First-principles data

Within r2SCAN+SOC, La3Co intermetallic (space group Pnma) is found to have a N(E) within ~0.4 eV of EF of 1.061 states/eV per atom.